First-principles data

* tetragonal SnNiAg2S4 (space group #121): r2SCAN meta-GGA heat of formation -0.3 eV per atom